Simulation summary

formula; symmetry; case; method; remark; result
TiRhCu2(100) surface; I4/mmm; film 3.6 angstroms in thickness; PBEsol+DMFT; -; "maximum long-time d-shell magnetic moment in the paramagnetic phase 0.231 μB; largest instantaneous d-electron local moment 1.624 μB; QP mass enhancement 1.178"
MgRuIn2; Cmcm; Ag_Ru defect, substitution level 1/6; HSE06 hybrid DFT; -; ΔE_sub 0.29 eV
SrB2C2; -; (100) surface slab, thickness ≈ 8 Å, indexed as {110} in the underlying tetragonal cell, P substituted for the outermost B; DFT (PBEsol); -; computed band-gap energy 0.00 eV
Cs2TlVSe4; I-42m; -; r2SCAN+D3(BJ); -; computed minimum direct energy gap 1.895 eV
Y2AgSe(001) surface; Cmcm; film 6.2 angstroms in thickness; DFT-LDA; -; D(E) averaged from about 0.2 eV below to about 0.2 eV above E_F 0.846 states/eV per atom
BaSrMn2O5; P4/mmm; Ti_Mn defect, substitution level 1/8; PBEsol+DMFT; not the ground state; "maximum long-time d-shell magnetic moment in the paramagnetic phase 4.582 μB; largest instantaneous d-electron local moment 4.629 μB"
Li3VF6; C2/c; neutral vanadium-on-Li antisite (site 5 of 5), supercell size: 60 atoms, reference: pure elements; WC; doubtful: it includes the strain energy of another functional's geometry; formation energy E_f 2.92 eV
ZrAg5; C2/m; -; MACE-MPA-0 (machine-learned potential); -; lowest q = 0 optical phonon frequency ν_opt (minus sign if imaginary) 61.20 cm^-1
Ta3Nb2Te4; Cm; -; DFT (PBEsol); -; "mass density 10.83 g cm⁻³; average nearest-neighbor distance 2.778 Å; a 14.41 Å; lattice parameter b 3.642 Å; lattice parameter c 10.20 Å; angle β between the conventional lattice vectors a and c 134.8 deg"
TlSn2Br5; Fmmm; Cd substituting for Tl, 1 in 4; DFT (PBEsol); -; "a 11.54 Å; lattice parameter b 11.54 Å; lattice parameter c 14.20 Å; average nearest-neighbor distance at the 10-coordinate dopant site 3.515 Å; relative change in volume per atom -0.252 %"
SnSi7GeC; Cm; -; mBEEF; -; D(E) averaged from about 0.4 eV below to about 0.4 eV above E_F 0.080 states/eV per atom
Ni2B; Pnma; (001) surface, 12.5 Å film; r2SCAN+rVV10; -; D(E) averaged from about 0.2 eV below to about 0.2 eV above E_F 0.573 states/eV per atom
Cu2Al3; P-3m1; Ta_Al defect (6-fold site), substitution level 1/27; OFR2; -; D(E) averaged from about 0.4 eV below to about 0.4 eV above E_F 0.329 states/eV per atom
Ti6C3O2; C2/m; -; PBEsol+DMFT; -; "maximum long-time d-shell magnetic moment in the paramagnetic phase 0.057 μB; largest instantaneous d-electron local moment 1.535 μB; QP mass enhancement 1.156"
InSnGaTe3; Fmm2; -; BEEF-vdW; -; D(E) averaged from about 0.4 eV below to about 0.4 eV above E_F 0.481 states/eV per atom
Pt2GeSi2; P21/m; (010) surface, 5.4 Å film; HSEsol+SOC; -; computed band-gap energy 0.00 eV